First-principles data

1. hexagonal cadmium(II) oxide(10-11) surface in P6<sub>3</sub>/mmc, 8.2 Å thin film: DFT (PBEsol) surface energy σ 0.94 J/m2; vs measured: CdO (Fm-3m): mean surface energy = 0.5 J/m² (rough surface enthalpy from heat of dissolution of powder, heat of solution calorimetry)
2. tetragonal CaAlSi(110) surface in I4<sub>1</sub>md, 13.4 Å thin film: DFT-LDA (remark: doubtful: it includes the strain energy of another functional's geometry) surface energy σ 1.04 J/m2
3. tetragonal BaMgAu<sub>2</sub>Ga(100) surface in I-4m2, 4.4 Å thin film: BEEF-vdW (remark: doubtful: it includes the strain energy of another functional's geometry) surface energy σ 0.72 J/m2
4. orthorhombic Hf<sub>2</sub>NbAl(010) surface in Cmcm, 14.8 Å thin film: PET-OMAD-S (machine-learned potential) surface energy σ 2.01 J/m2
5. hexagonal ZrPtSi(10-10) surface in P-62m, 3.8 Å thin film: N12 (remark: doubtful: it includes the strain energy of another functional's geometry) surface energy σ 2.41 J/m2
6. trigonal BaMnP<sub>2</sub>Se<sub>8</sub>(10-10) surface in P-3, 10.5 Å thin film: WC (remark: doubtful: it includes the strain energy of another functional's geometry) surface energy σ 0.14 J/m2
7. WRu3Si2 in P4/mmm, (101) surface, 11.0 Å film: r2SCAN meta-GGA surface energy σ 2.84 J/m2
8. LaYNiCu in F-43m, (110) surface, 9.8 Å film: HSE06 hybrid DFT (remark: doubtful: it includes the strain energy of another functional's geometry) surface energy σ 0.78 J/m2
9. orthorhombic V<sub>2</sub>Pt<sub>3</sub>Pd(100) surface in Cmmm, 7.7 Å thin film: BEEF-vdW (remark: doubtful: it includes the strain energy of another functional's geometry) surface energy σ 2.08 J/m2
10. tetragonal Cu<sub>4</sub>Zn<sub>4</sub>Al(100) surface in I4/mmm, 7.8 Å thin film: PBEsol+D3(BJ) (remark: doubtful: it includes the strain energy of another functional's geometry) surface energy σ 2.31 J/m2
11. cubic ZrAg<sub>2</sub>In(110) surface in Fm-3m, 4.7 Å thin film: DFT-LDA (remark: doubtful: it includes the strain energy of another functional's geometry) surface energy σ 1.34 J/m2
12. trigonal cesium hexafluoroplatinate(IV) in P-3m1, (11-20) face, 12.4 Å thin film: PET-MAD-S 1.6 (machine-learned potential) surface energy σ 0.37 J/m2